Simulation summary

Q: What does HSE06 on r2SCAN geometries give for Zn_i at the As core of the full 60° dislocation in gallium(III) arsenide (GaAs) (space group #216) (Burgers vector 1/2⟨110⟩, line along ⟨110⟩, glide plane (111), core structure: glide set, with a 5/7 ring and a single period, one defect per 16.0 Å of line) (remark: not checked against measurements)?
A: The most stable charge state at the dislocation core with the Fermi level at mid-gap is 0.00 e, the stable q (bulk site, EF − EV = Eg/2) is 2 e, the +2/0 charge-state transition energy at the dislocation core, referenced to the bulk valence band edge is 0.53 eV and the +2/0 charge-state transition energy in the bulk crystal, away from the dislocation, referenced to the bulk valence band edge is 0.78 eV.

Q: What does HSE06 ΔSCF on r2SCAN+rVV10 geometries give for a Hf atom (in C7H12HfNO; bonded to N, O and 5 C, and to 2 O of the surface) of the adsorbed product of the step O-Hf(C5H5)(NMe2)2* + H2O → O-Hf(C5H5)(NMe2)(OH)* + HNMe2 (earlier: HfCp(NMe2)3 binds at O-H and loses NMe2 as HNMe2) on amorphous Ta2O5 with 4.7 OH groups/nm² (coverage 0.79 per nm²) (remark: its lab check passed, but had no case like this; one small patch, and a learned potential made the glass; the surface is metastable, as it has a lower form; its calibration, in a metal, may not carry over; the product may have lower forms; less sure for a transition metal in a compound)?
A: The Hf 4f7/2 core-level binding energy (CLBE, from the surface's pre-adsorption vacuum level, aligned to one measured peak) is 21.07 eV.

Task: estimate the r2SCAN+rVV10//rev-vdW-DF2 result for the reaction SiH3N(CH3)2* → SiH2N(CH3)2* + H* on Ni/Si-terminated NiSi(111) precovered with 8.6 CO per nm² (1.16 nm² cell) (remark: the same calculation in rev-vdW-DF2 missed its lab check on clean surfaces' barriers; the barrier may be too high, as the path starts above the reactants' lowest state; the surface itself rearranges; the layer rearranges into a higher form than its reference, and a lower one may exist).
Answer: transition-state energy referenced to the vapor-phase reactant 0.49 eV

Q: What does HSE06-D3(BJ)//r2SCAN+rVV10 give for the reaction Si2Cl6 → SiCl3* + SiCl3* (dissociative adsorption; SiCl3 = trichlorosilyl) on bare GaN(10-10) (0.99 nm² cell)?
A: The theoretical thin-slab band gap including surface states before the reaction is 2.82 eV, the highest occupied level of the slab relative to the vacuum level before the reaction is -6.30 eV, the slab LUMO energy relative to vacuum before the reaction step is -3.49 eV, the theoretical energy gap of the reacted thin slab including surface states once any gaseous product has left is 2.86 eV, the post-reaction HOMO level of the slab relative to E_vac (any gaseous by-product removed) is -6.48 eV and the lowest unoccupied energy level of the product slab with respect to vacuum, without any gaseous by-product is -3.62 eV.

Task: estimate the r2SCAN on r2SCAN+rVV10 geometries result for a C atom (in CF; bonded to F, and to 3 Co of the surface) of reacted CF2 (split into CF (on Co) and F (on Co)) on bare Co(0001) (coverage 1.19 per nm²) (remark: other products may be lower).
Answer: ground-state Bader charge of C 0.14 e, atoms-in-molecules (AIM) charge on C with the core vacancy present and its charge counted -0.41 e, C local magnetic moment (spin part, ground state) -0.12 Bohr magnetons, C local spin moment in the core-ionized state 0.14 Bohr magnetons and Bader electrons gained by the adsorbate upon core-hole creation (overestimates the charge transfer) 1.28

Task: estimate the rev-vdW-DF2 result for the reaction Ni(dmap)2(g) + 2/3 Si3H8(g) → NiSi2(s) + Hdmap(g) + CH3N(CH3)CH2C(CH3)O(g) + 8/3 H2(g) (Hdmap: 1-dimethylamino-2-propanol, dmap: 1-dimethylamino-2-propoxide) (remark: this method missed its lab check, putting depositions too far uphill).
Answer: reaction energy (electronic) -1.43 eV, Gibbs free energy of reaction at 200 °C and 1 bar partial pressure of each gas -3.66 eV, Gibbs free energy of reaction at 300 °C and 1 bar partial pressure of each gas -4.08 eV and Gibbs free energy of reaction at 400 °C and 1 bar partial pressure of each gas -4.51 eV

Q: What does TASK give for Zn_i at the a-SiO2/a-InGaZnO4 interface (model no. 2) (0.7 Å into the amorphous SiO2 from interface 1, bonded to 4 O at charge +2, bonded to 4 O at charge 0) (remark: one site in one model; includes a wider rearrangement of the stack; the same calculation in HSE06 missed its lab check)?
A: The +2/0 trap level above the valence band edge of amorphous InGaZnO4 is 1.90 eV.

Q: What does RPBE//rev-vdW-DF2 give for the decomposition of SiH4* to SiH3* + H* over silicon-terminated CoSi2(111) with preadsorbed cobalt (5.4 atoms/nm²) (1.12 nm² cell) (remark: no saddle was found on the path)?
A: The maximum energy along the proposed path relative to the separately adsorbed products is 0.88 eV and the E_max of the proposed path vs. gas-phase reactant is -1.05 eV.

Q: What does HSE06+rVV10 on r2SCAN+rVV10 geometries give for single Sc atom on freestanding 1H-phase WSe2 monolayer with both Se atoms removed from each of two neighbouring columns (where it lands, in a periodic sheet of 77 atoms)?
A: The E_HOMO vs. vacuum level on the side with the atom is -4.87 eV and the lowest unoccupied molecular orbital (LUMO) energy with respect to the vacuum on the atom's side of the sheet is -3.93 eV.

Task: estimate the CCSD(T)//ωB97X-D3(BJ) result for the gas-phase formation of SiF3OCH2CH3 and HF from SiF4 and CH3CH2OH by protonolysis.
Answer: ΔH_rxn at 298 K 26.6 kJ mol⁻¹

Q: What does r2SCAN+rVV10 give for the band of the rock of CH3 bonded to Al (mixed with the rock of CH3 bonded to Al and Ru; Al-C stretch of CH3 bonded to Al; the higher in wavenumber of 2 such; one mode per cell) at the reacting site after the step AlMe3 → AlMe2* + Me* on Ru(0001), with a quarter layer of O in hcp hollows (2×2) (1.0 nm² cell) (remark: the product may have lower forms)?
A: The contribution of the assigned motion to the band is 36 %.

Task: estimate the r2SCAN+rVV10 result for a single O adatom on bare ZrN(100) (remark: the program warned about an electronic state).
Answer: nearest Zr neighbor distance in the transition-state geometry of the most favorable hop 1.84 Å, zTS − z_top(clean) for the lowest-barrier hop 1.84 Å, Bader charge at the saddle point for the most favorable hop -1.18 e and absolute Hirshfeld spin moment of the adatom at the saddle point of the easiest hop 0.00 Bohr magnetons

Task: estimate the DFT (r2SCAN) result for monoclinic P21/c Hf0.5Zr0.5O2 with 6.25% cation-site Ba doping and 3.12% of O sites vacant for charge compensation (clamped to the polar phase's (001) plane at 0% biaxial strain, in its own lowest orientation, one quasi-random Hf15Zr15Ba2O62 cell) (remark: not checked against measurements).
Answer: total energy difference with respect to the Pca2_1 ferroelectric film -21.9 meV per formula unit

Q: What does r2SCAN+rVV10 give for acetic acid adsorbed on Ge(111), with one Cl on each top Ge atom (coverage 0.80 per nm², intact) (remark: not checked against measurements)?
A: The adsorption energy E_ads (negative = exothermic) is -0.25 eV.

Q: What does r2SCAN with half a core hole give for an O atom (neighbours Ga at 1.86 Å (which has 4 O), In at 2.07 Å (6 O), In at 2.09 Å (6 O); 2.92 Å from the defect) at an O vacancy (charge +2; the missing O was bonded to 4 In; nearest metals In at 2.5 Å, In at 2.6 Å, In at 2.7 Å, In at 2.8 Å and Ga at 2.9 Å) in amorphous oxide of In and Ga in the atomic ratio 3:1 (1 eV broadening, energy scale calibrated to ZnO's measured peak) (remark: not checked against measurements; a learned potential made the glass)?
A: The absolute height of the 1st of 3 peaks in the oxygen K-edge absorption spectrum is 0.91 Mb, the O K-edge XANES peak height (absolute cross section, 2nd of 3 peaks) is 0.90 Mb and the O K-edge XAS peak height (absolute cross section, 3rd of 3 peaks) is 0.90 Mb.

Task: estimate the PBEsol on r2SCAN+rVV10 geometries result for a zero-bias junction of w-Al0.67Sc0.33N(0001) with Ti-terminated TiN(111) on both sides (8 cation planes thick, ordered alloy with zigzag chains of the rarer cation, rock-salt TiN strained to fit the film, abrupt single-domain model, with Mo in place of the metal of the electrode's first plane at its top interface) (remark: not checked against measurements; the electrode is strained by up to 5.6%; an electrode reconstructed).
Answer: difference in average electron barrier height of the two interfaces (polarization up minus down) -0.09 eV and ΔE (Pup state minus P_down state) -0.53 J m⁻²